Calculated properties

Task: estimate the r2SCAN0 result for rhombohedral perovskite LaAlO3 (-2% biaxial strain in the (0001) plane).
Answer: theoretical smallest direct gap 6.463 eV
In experiments on unstrained LaAlO3 (perovskite, R-3c), the band gap is 5.6 eV.

Task: estimate the HSEsol result for Mg1 O3 Sn1 (R32).
Answer: theoretical smallest direct gap 3.971 eV

Task: estimate the r2SCAN meta-GGA result for TlGeI3 (R3m) (+1.6% uniaxial strain along [0001], other dimensions held).
Answer: theoretical smallest direct gap 1.200 eV

Task: estimate the HSEsol result for C1 O8 Sn3 (R3m).
Answer: theoretical smallest direct gap 2.013 eV